DFT results

According to r²SCAN+rVV10, CaRhBi3 in Amm2 has an absorption of a small sphere in water (400 to 700 nm) of 18 μm²/μm³ and an absorption of a small sphere in water (700 to 1350 nm) of 4.5 μm²/μm³.

At the r²SCAN+U level, Sr2V(BO3)2 in R-3m shows a mean spins with what they induce (V) of 3 μB.

According to r2SCAN, HfBe₂ in P6/mmm, #191 has a calculated band gap of 0.0 eV.

According to HSE06, CsPuH₂Cl₈ in P1̄, #2 has a calculated band gap of 2.3 eV.